* Sr3TbRhO6 (space group R-3c): DFT-r2SCAN bulk modulus K 118 GPa
* rhodium platinum germanide Rh3PtGe4 (space group #6): DFT-r2SCAN bulk modulus K 174 GPa